DFT results

Within r2SCAN+SOC, SrCuZn2In in Imm2 (on the lattice of SrAgZn2In) is found to have a density of states within about 0.2 eV of the Fermi level of 0.535 states/eV per atom.
Within LAK, ZrGe2 (zirconium digermanide) in Cmcm is found to have a density of states within about 0.2 eV of the Fermi level of 0.270 states/eV per atom.
Au2 Ni1 Zn1 in Pmmm was studied in DFT (LDA), where its density of states within about 0.2 eV of the Fermi level equals 0.502 states/eV per atom and its mean Fermi velocity equals 5.896 10⁵ m/s.
Within DFT (LDA), Co1 Ge2 Ir1 Lu1 in I-4m2 (-0.75% (001) biaxial strain) is found to have a density of states within about 0.2 eV of the Fermi level of 0.439 states/eV per atom.
Sc2 Y1 in P6/mmm was studied in OFR2, where its density of states within about 0.2 eV of the Fermi level equals 2.118 states/eV per atom and its mean Fermi velocity equals 1.983 10⁵ m/s.
Within hybrid DFT (HSE06), Hg1 Se1 Sn1 Te1 in P-6m2 is found to have a density of states within about 0.2 eV of the Fermi level of 0.116 states/eV per atom.
Within DFT (LDA), B1 In3 P3 Sb1 in P3m1 is found to have a density of states within about 0.2 eV of the Fermi level of 0.193 states/eV per atom.
Ta1 Ti1 W2 in Pm was studied in DFT (PBEsol), where its density of states within about 0.2 eV of the Fermi level equals 1.041 states/eV per atom, its mean Fermi velocity equals 4.053 10⁵ m/s, its shear modulus (Hill average) equals 82.11 GPa, its Young's modulus (Hill average) equals 220.5 GPa, its Drude plasma energy (mean over directions) equals 6.304 eV and its resistivity times mean free path, ρλ (mean over directions) equals 6.573 10⁻¹⁶ Ω m².